First-principles data

| Crystal | Space group | Method | Theoretical band gap [eV] |
|---|---|---|---|
| PaCsSe3 | P63/mmc | HSEsol | 1.5 |
| K7P3 | P21/m | HSE06 hybrid DFT | 0.0 |
| spinel Sc2MgTe4 | - | r2SCAN+rVV10 | 0.7 |
| Cu6BiCs4SbF22 | Cm | r2SCAN+U | 2.0 |
| In2MgGeO6 | R3 | r2SCAN+U | 2.6 |
| TaBF8 | P21 | r2SCAN+rVV10 | 6.2 |
| ThAu2P2 | P-3m1 | HSE06 hybrid DFT | 0.5 |
| Zn3La2P4 | P-3m1 | r2SCAN+rVV10 | 0.5 |
| Au2Ca2O3 | Ibam | r2SCAN meta-GGA | 1.4 |
| Zn7Mn2Mg3K3P9 | P3m1 | HSE06 hybrid DFT | 0.7 |
| ZrSc2SiP2S12 | P-1 | HSE06 hybrid DFT | 2.3 |
| HfCuF2 | P1 | r2SCAN meta-GGA | 0.0 |